First-principles data

* a free-standing (0001) film of 3 cation layers cut from wurtzite (P63mc) GaN, 2×2 cell, with 3 × (F⁻ added on the positive face and H⁺ added on the negative face) per 35 Å² cell: r2SCAN on r2SCAN+rVV10 geometries (remark: not checked against measurements; sensitive to the arrangement of H) difference in vacuum energy level, positively poled face minus negatively poled face 3.14 eV
* free-standing (101) slab of polar orthorhombic (Pca21) HfO$_{2}$ with 5 cation layers, polar axis c, bare: r2SCAN+rVV10 (remark: not checked against measurements; it may have no barrier to the lower form; only metastable) difference in vacuum energy level, positively poled face minus negatively poled face -1.20 eV
* a free-standing (111) film of 4 cation layers cut from polar orthorhombic (Pca21) Hf0.5Zr0.5O2, polar axis c, Hf and Zr in alternate planes, with 1 × (OH⁻ added on the positive face and H⁺ added on the negative face) per 45 Å² cell: r2SCAN on r2SCAN+rVV10 geometries (remark: not checked against measurements; sensitive to the arrangement of H) difference in vacuum energy level, positively poled face minus negatively poled face 0.47 eV
* freestanding (0001)-oriented film of wurtzite AlN (P63mc, 2 cation layers thick), 2×2 cell, with 3 × (F⁻ added on the positive face and H⁺ added on the negative face) per 33 Å² cell: r2SCAN on r2SCAN+rVV10 geometries (remark: not checked against measurements; sensitive to the arrangement of H) difference in vacuum energy level, positively poled face minus negatively poled face 4.43 eV
* free-standing (001) slab of polar orthorhombic (Pca21) ZrO$_{2}$ with 6 cation layers, polar axis c, at -1.5% biaxial strain, with 1 × (OH⁻ added on the positive face and H⁺ added on the negative face) per 26 Å² cell: r2SCAN+rVV10 (remark: not checked against measurements; sensitive to the arrangement of H) difference in vacuum energy level, positively poled face minus negatively poled face -0.48 eV